- W4Cr3ReSn4 in Amm2, No. 38: PET-OMat-S (machine-learned potential) cell volume per atom 17.8 Å3/atom
- Fe3Ir13 in Amm2, No. 38: DFT (r2SCAN) electronic density of states near the Fermi level (within about 0.4 eV) 0.884 states/eV per atom, DOS spin polarization near EF 0.88 %, GH 181.1 GPa, VRH Young's modulus 456.8 GPa, highest spin moment of any atom 3.252 Bohr magnetons, polycrystalline Poisson's ratio ν (Hill average) 0.262
- Cd3Se2Te in P31m, No. 157: DFT (r2SCAN) cell volume per atom 30.9 Å3/atom
- ScSb3Se4Te2 in Cm, No. 8, uniaxial ε_[010] = -3%, ε⊥ = 0: r2SCAN+D3(BJ) directional harmonic mean hole mass ⟨1/mh*⟩⁻¹ 0.397 m0, strain energy 7.457 meV per atom, uniaxial stress (tension positive) -2.791 GPa
- CsCuIrCl6 in P312, No. 149: DFT-PBEsol mass density 3.873 g/cm³, avg. NN distance rNN 2.458 Å, unit cell dimension a 6.204 Å, c 7.735 Å, mean bond length between the Cu site and its 6 nearest neighbours 2.432 Å
- NaMnSb2 in P4/nmm: DFT-PBEsol net spin moment 0.00 Bohr magnetons per atom
- ordered Hf0.5Ti1.5CoAu in Cm, No. 8: DFT-PBEsol electronic density of states near the Fermi level (within about 0.4 eV) 0.874 states/eV per atom
- Be8HfNb3 in Fmmm: DFT (r2SCAN) cell volume per atom 11.9 Å3/atom